At the DFT-r2SCAN level, Au3In (I4/mmm) shows a plasma frequency of 8.13 eV, a √⟨v_F²⟩ of 12.9 ×10⁵ m/s, a ρ0 × λ of 9.86 ×10⁻¹⁶ Ω m², a minimum plasma energy ħω_p of 7.58 eV, a largest principal plasma frequency of 8.39 eV and a resistivity × MFP along the best axis of 9.39 ×10⁻¹⁶ Ω m².
According to DFT-r2SCAN, Cu2NiPS4 (I-4) has a volume of 16.9 Å3/atom.
At the DFT-r2SCAN level, MgNi12B5 (Immm) shows a spectral width of the hyperbolic regime of 0.00 eV and an interband ε2 averaged over 800–2500 nm of 57.
According to DFT-r2SCAN, Gd3Mg3CuGa2 (P-62m) has a formation enthalpy of -0.43 eV per atom.
According to DFT-r2SCAN, Sr2PdPtAl4 (Amm2) has a shear elastic modulus of 37.1 GPa, a modulus of elasticity of 92.4 GPa, a negative ratio of transverse to axial strain of 0.25, a density of 5.41 g cm⁻³, a bulk modulus (K) of 57.8 GPa and a universal elastic anisotropy index of 0.71.
At the DFT-r2SCAN level, Y2Pd4ZnSn3 (P-4m2) shows a spectral width of the hyperbolic regime of 0.00 eV and an interband ε2 averaged over 800–2500 nm of 33.
At the DFT-r2SCAN level, CaAgO2 (Cmmm) shows a 4d-projected local density of states at the Fermi level per eV per silver atom of 0.28, a 3d-projected local density of states at the Fermi level per eV per calcium atom of 0.012 and a 2p-projected local density of states at the Fermi level per eV per oxygen atom of 0.22.
At the DFT-r2SCAN level, MnPt6Ga (P4/mmm) shows a volume of 14.9 Å3/atom.
According to DFT-r2SCAN, KNiU2S4 (Cmcm) has a volume of 22.8 Å3/atom.
According to DFT-r2SCAN, SrZrN2 (I41/amd) has a volume of 14.8 Å3/atom.
According to DFT-r2SCAN, BaZrTeO6 (P-31c) has a Ba 5p PDOS per atom integrated over occupied states of 5.9, an occupied Ba 5p band centre relative to the VBM of -9.89 eV, a Zr 4d PDOS per atom integrated over occupied states of 1.7, an occupied Zr 4d band centre relative to the VBM of -2.63 eV, a Te 5s PDOS per atom integrated over occupied states of 0.7 and an occupied Te 5s band centre relative to the VBM of -8.47 eV.
According to r2SCAN+U shifted to the HSE06 gap, CaV(PO4)2 (C2/m) has a refractive index n (λ → ∞) of 1.85, an ε∞ of 3.41, a RI at 589 nm of 1.90, a birefringence in the long-wavelength limit of 0.154, a birefringence at a wavelength of 589 nm of 0.180 and an Abbe number Vd of 20.
According to r2SCAN+U, BiMgCrO5 (P21/c) has a Vzz(Bi) of -57.0 ×10²¹ V/m², a Bi quadrupolar asymmetry parameter ηQ of 0.43, an unsigned quadrupole coupling constant (QCC) of Bi of 582 MHz, a highest nuclear quadrupole resonance frequency of bismuth of 95.6 MHz, a Vzz(Mg) of 0.93 ×10²¹ V/m² and a Mg quadrupolar asymmetry parameter ηQ of 0.44.
According to r2SCAN+rVV10, Rb4FeS4 (P42/nmc) has a calculated min. direct gap of 0.30 eV.
At the r2SCAN+rVV10 level, Rb2Ce2S5 (Cmce) shows a formation enthalpy of -1.89 eV per atom.
At the r2SCAN+rVV10 level, lorándite TlAsS2 shows a splitting of the top two valence bands of 0.00 eV.